DFT results

According to DFT-r2SCAN, an isolated Mo solute atom in Hf5 N4 Sc1 (C2/m) has a solution energy of Mo of 1.39 eV, a solution energy of Mo referenced to its chemical potential at saturation of 1.58 eV and a ΔV per Mo atom of -5.3 Å^3. At the DFT-r2SCAN level, an isolated Mo solute atom in N6 Nb5 (P63/mcm) shows a solution energy of Mo of -0.21 eV, a solution energy of Mo referenced to its chemical potential at saturation of 0.20 eV and a ΔV per Mo atom of -0.3 Å^3. At the DFT-r2SCAN level, an isolated Mo solute atom in C2 Ga1 Hf3 (P63/mmc) shows a solution energy of Mo of 0.24 eV, a solution energy of Mo referenced to its chemical potential at saturation of 0.49 eV and a ΔV per Mo atom of -6.4 Å^3.